Simulation summary

r2SCAN+U predicts that FeNd3O6 [Cmc21] (remark: 4f levels left out; 4f moments left out) has a gap slope with pressure of -5.8 meV/GPa, a computed gap slope with log volume of 0.78 eV, a computed least direct gap slope with log volume of 0.51 eV, a log moment slope with log volume of 0.02 and a hydrostatic bulk modulus of 135 GPa.
r2SCAN+rVV10 predicts that BrO2Rb2 [C2/m] has a gap slope with pressure of -7.0 meV/GPa, a computed gap slope with log volume of 0.13 eV, a computed least direct gap slope with log volume of 0.20 eV, a log moment slope with log volume of 0.01 and a hydrostatic bulk modulus of 19.2 GPa.